[ωB97M-V//ωB97X-D3(BJ)] the gas-phase reaction HN(CH3)2 + SiH(OSiH3)3 → H2 + Si(OSiH3)3(N(CH3)2), second reactant: a molecular model of a hydride; surface modeled: silica (remark: not checked against measurements): reaction enthalpy at 298 K = -68.4 kJ/mol, Gibbs energy of reaction at 100 °C and 1 bar = -52.8 kJ/mol, Gibbs energy of reaction at 200 °C and 1 bar = -48.5 kJ/mol, Gibbs energy of reaction at 300 °C and 1 bar = -44.5 kJ/mol, Gibbs energy of reaction at 400 °C and 1 bar = -40.7 kJ/mol
[PW6B95-D3(BJ)//ωB97X-D3(BJ)] gas-phase reaction MoH2Cp2 + cyclo[OSiH2OSiH2OSiH2OSiH2] → MoH(OSiH2OSiH2OSiH2OSiH3)Cp2, second reactant: a molecular model of a siloxane ring of four Si; surface modeled: silica (remark: not checked against measurements): reaction enthalpy at 298 K = 79.4 kJ/mol
[PW6B95-D3(BJ)//ωB97X-D3(BJ)] the gas-phase silylation Ta((CH3)3CN)(N(CH3)2)3 + SiH4 → Ta((CH3)3CN)(N(CH3)2)2(SiH3) + HN(CH3)2 (remark: not checked against measurements): reaction enthalpy at 298 K = 76.6 kJ/mol
[ωB97M-V//ωB97X-D3(BJ)] the gas-phase reaction Hf(CH3)2Cp2 + Si(OH)(CH3)(OSiH3)2 → Hf(OSi(CH3)(OSiH3)2)(CH3)2Cp + CpH, second reactant: a molecular model of a silanol beside a methyl; surface modeled: a low-k organosilicate (remark: not checked against measurements): reaction enthalpy at 298 K = -16.2 kJ/mol, Gibbs energy of reaction at 100 °C and 1 bar = -15.1 kJ/mol, Gibbs energy of reaction at 200 °C and 1 bar = -13.8 kJ/mol, Gibbs energy of reaction at 300 °C and 1 bar = -12.3 kJ/mol, Gibbs energy of reaction at 400 °C and 1 bar = -10.6 kJ/mol
[r²SCAN-D4//PBE0-D3(BJ)] the gas-phase reaction HfCp2Cl2 → HfCp2Cl + Cl (remark: not checked against measurements): reaction enthalpy at 298 K = 446.5 kJ/mol
[CCSD(T)//ωB97X-D3(BJ)] gas-phase silyl group transfer between SiH2I2 and Si2H6 producing SiH3SiHI2 and SiH4 (remark: not checked against measurements): reaction enthalpy at 298 K = -10.4 kJ/mol
[PBE0-D3(BJ)] gas-phase reaction Ni(dmap)2 + HF → NiF(dmap) + Hdmap, dmap: 1-dimethylamino-2-propoxo (remark: not checked against measurements; a ground state's spin is unsure): reaction enthalpy at 298 K = 39.8 kJ/mol, reaction entropy at 298 K and 1 bar = 100 J/(mol K)
[r²SCAN-D4//PBE0-D3(BJ)] gas-phase reaction MoCl5 + H2O → MoCl4(OH) + HCl (remark: not checked against measurements): reaction enthalpy at 298 K = -4.2 kJ/mol
[PBE0-D3(BJ)//ωB97X-D3(BJ)] insertion reaction NbI5 + SiF2 → Nb(SiF2I)I4 in the gas phase (remark: the same calculation in ωB97M-V missed its lab check on transition metals' reaction enthalpies): reaction enthalpy at 298 K = -150.5 kJ/mol
[ωB97M-V//ωB97X-D3(BJ)] formation of PtCl(CO)2 and SiH3Cl from PtCl2(CO)2 and SiH3 via gas-phase abstraction (remark: this method missed its lab check on transition metals' reaction enthalpies; strong spin-orbit coupling is left out): reaction enthalpy at 298 K = -141.8 kJ/mol, Gibbs energy of reaction at 100 °C and 1 bar = -151.2 kJ/mol, Gibbs energy of reaction at 200 °C and 1 bar = -153.5 kJ/mol, Gibbs energy of reaction at 300 °C and 1 bar = -155.7 kJ/mol, Gibbs energy of reaction at 400 °C and 1 bar = -157.8 kJ/mol
[CCSD(T)//ωB97X-D3(BJ)] gas-phase silyl group transfer between CrO2Cl2 and Si2H6 producing CrO2(SiH3)Cl and SiH3Cl (remark: not checked against measurements; a large T1 diagnostic; a species has a lower, rearranged form): reaction enthalpy at 298 K = -60.1 kJ/mol
[rev-vdW-DF2//PBE0-D3(BJ)] the gas-phase reaction Al(C2H5)2Br → AlH(C2H5)Br + C2H4 (remark: the same calculation in ωB97M-V missed its lab check): reaction enthalpy at 298 K = 117.4 kJ/mol
[rev-vdW-DF2//PBE0-D3(BJ)] the gas-phase reaction Al(C2H5)2(CH3O) → AlH(C2H5)2 + HCHO (remark: not checked against measurements): reaction enthalpy at 298 K = 215.5 kJ/mol
[PW6B95-D3(BJ)//ωB97X-D3(BJ)] gas-phase formation of SiH(CH3)3 and CH3SiH2SiH3 from Si(CH3)4 and Si2H6 via ligand exchange (remark: not checked against measurements): reaction enthalpy at 298 K = 5.7 kJ/mol
[PBE0-D3(BJ)//ωB97X-D3(BJ)] gas-phase conversion of ScCl3 to Sc(OOH)Cl2 via protonolysis by H2O2 with release of HCl (remark: the same calculation in ωB97M-V missed its lab check on transition metals' reaction enthalpies): reaction enthalpy at 298 K = -11.6 kJ/mol
[r²SCAN-D4//PBE0-D3(BJ)] gas-phase reaction Si(OEt)4 + H2S → Si(OEt)3(SH) + EtOH (remark: not checked against measurements): reaction enthalpy at 298 K = 56.6 kJ/mol
[PW6B95-D3(BJ)//ωB97X-D3(BJ)] protonolysis reaction Rh(CH2CHCH2)3 + CH3CH(CH3)OH → Rh(CH3CH(CH3)O)(CH2CHCH2)2 + CH3CHCH2 in the gas phase (remark: the same calculation in ωB97M-V missed its lab check on transition metals' reaction enthalpies): reaction enthalpy at 298 K = 54.5 kJ/mol
[r²SCAN-D4//ωB97X-D3(BJ)] the gas-phase reaction HfCp2Cl2 + Si(OH)(CH3)(OSiH3)2 → Hf(OSi(CH3)(OSiH3)2)Cp2Cl + HCl, second reactant: a molecular model of a silanol beside a methyl; surface modeled: a low-k organosilicate (remark: not checked against measurements): reaction enthalpy at 298 K = 1.1 kJ/mol
[PW6B95-D3(BJ)//ωB97X-D3(BJ)] gas-phase conversion of WCl6 to WCl5I via protonolysis by HI with release of HCl (remark: the same calculation in ωB97M-V missed its lab check on transition metals' reaction enthalpies): reaction enthalpy at 298 K = 4.8 kJ/mol
[CCSD(T)//PBE0-D3(BJ)] gas-phase reaction AlH2(EtCp) → AlH2 + EtCp (remark: not checked against measurements): reaction enthalpy at 298 K = 333.0 kJ/mol
[CCSD(T)//PBE0-D3(BJ)] gas-phase reaction AsMe3 + NH3 → AsMe2(NH2) + CH4 (remark: not checked against measurements): reaction enthalpy at 298 K = -5.5 kJ/mol
[CCSD(T)//ωB97X-D3(BJ)] gas-phase silyl group transfer between In(CH3)3 and SiH4 producing In(SiH3)(CH3)2 and CH4 (remark: not checked against measurements): reaction enthalpy at 298 K = -44.9 kJ/mol
[rev-vdW-DF2//PBE0-D3(BJ)] gas-phase reaction Al(CH3CH(CH2)CH3)3 → Al(CH3CH(CH2)CH3)2(CH3CHCH2) + CH3 (remark: not checked against measurements): reaction enthalpy at 298 K = 302.5 kJ/mol
[r²SCAN-D4//ωB97X-D3(BJ)] gas-phase formation of RuHCl3 and BH2Cl from RuCl4 and BH3 via ligand exchange (remark: not checked against measurements; a ground state's spin is unsure): reaction enthalpy at 298 K = -72.9 kJ/mol
[PW6B95-D3(BJ)//ωB97X-D3(BJ)] gas-phase reaction Ti(N(CH3)2)4 + cyclo[NHSiH2NHSiH2] → Ti(cyclo[NSiH2NHSiH2])(N(CH3)2)3 + HN(CH3)2, second reactant: a molecular model of a silazane ring of two Si; surface modeled: silicon nitride (remark: not checked against measurements; a structure keeps a stray imaginary mode): reaction enthalpy at 298 K = -30.4 kJ/mol
[optB88-vdW//PBE0-D3(BJ)] gas-phase reaction Al(CH2CHCH2)(CH3)2 → AlH(CH3)2 + CH2CCH2 (remark: the same calculation in ωB97M-V missed its lab check): reaction enthalpy at 298 K = 159.1 kJ/mol
[PBE0-D3(BJ)] gas-phase reaction GeH3(NEt2) → GeH3(NHEt) + C2H4 (remark: not checked against measurements): reaction enthalpy at 298 K = 85.4 kJ/mol, reaction entropy at 298 K and 1 bar = 166 J/(mol K)
[r²SCAN-D4//ωB97X-D3(BJ)] abstraction Al(CH3)2Cl(g) + H(g) → Al(CH2)(CH3)Cl(g) + H2(g): reaction enthalpy at 298 K = -31.8 kJ/mol
[rev-vdW-DF2//PBE0-D3(BJ)] gas-phase reaction Al(CH3CH(CH2)CH3)F2 → AlHF2 + CH3C(CH2)CH3 (remark: not checked against measurements): reaction enthalpy at 298 K = 99.8 kJ/mol
[CCSD(T)//PBE0-D3(BJ)] the gas-phase reaction CoCl2 + H2 → CoHCl + HCl (remark: not checked against measurements): reaction enthalpy at 298 K = 143.7 kJ/mol
[PBE0-D3(BJ)//ωB97X-D3(BJ) (ωB97X-V for some structures)] gas-phase oxidative addition MoCp(CO)(NO) + NH3 → MoH(NH2)Cp(CO)(NO) (remark: the same calculation in ωB97M-V missed its lab check on transition metals' reaction enthalpies): reaction enthalpy at 298 K = -47.3 kJ/mol
[r²SCAN-D4//PBE0-D3(BJ)] gas-phase reaction ZrCp(OtBu)3 → ZrCp(OH)(OtBu)2 + Me2C=CH2 (remark: not checked against measurements): reaction enthalpy at 298 K = 76.0 kJ/mol